{"compound": "Cu3O2(AsF6)", "space_group": "C2/m", "method": "r²SCAN+rVV10", "density [g/cm³]": 4.17}
{"compound": "Ag₅TeS₆", "space_group": "C2/m, No. 12", "method": "r2SCAN meta-GGA", "remark": "elastically unstable", "density [g/cm³]": 6.14}
{"compound": "Bi₃SnAu₄Ba₂", "space_group": "P-4m2, No. 115", "method": "r²SCAN+rVV10", "density [g/cm³]": 10.8}
{"compound": "scheelite-type cesium pertechnetate", "space_group": "I4₁/a, No. 88", "method": "r2SCAN meta-GGA", "density [g/cm³]": 3.83}
{"compound": "Bi₂MgSr", "space_group": "P4/nmm, No. 129", "method": "r²SCAN+rVV10", "density [g/cm³]": 6.96}
{"compound": "Au₇Sb", "space_group": "C2/m, No. 12", "method": "r2SCAN meta-GGA", "density [g/cm³]": 16.8}
{"compound": "LaNi2Sb2", "space_group": "P4/nmm", "method": "r2SCAN meta-GGA", "density [g/cm³]": 8.20}
{"compound": "GeTaP₃O₁₂", "space_group": "R3c, No. 161", "method": "r2SCAN meta-GGA", "density [g/cm³]": 3.98}
{"compound": "Ga₃Zn₄CaSr₂", "space_group": "P-4m2, No. 115", "method": "r2SCAN meta-GGA", "density [g/cm³]": 5.05}
{"compound": "ThCo9Si2", "space_group": "I41/amd", "method": "r2SCAN meta-GGA", "density [g/cm³]": 9.03}
{"compound": "Cu₂BiO₄", "space_group": "Fddd, No. 70", "method": "r2SCAN meta-GGA", "density [g/cm³]": 7.61}
{"compound": "La4GaN2", "space_group": "Cmcm", "method": "r2SCAN meta-GGA", "density [g/cm³]": 6.51}
{"compound": "TaTiSr₂O₆", "space_group": "P4/mmm, No. 123", "method": "r²SCAN+U", "density [g/cm³]": 6.55}
{"compound": "ZrAg₂F₈", "space_group": "P-3m1, No. 164", "method": "r2SCAN meta-GGA", "remark": "elastically unstable", "density [g/cm³]": 4.60}
{"compound": "MgAg₅S₄", "space_group": "Immm, No. 71", "method": "r2SCAN meta-GGA", "remark": "elastically unstable", "density [g/cm³]": 5.94}
{"compound": "NH4CH2O2N", "space_group": "Ibam", "method": "r²SCAN+rVV10", "remark": "elastically unstable", "density [g/cm³]": 1.54}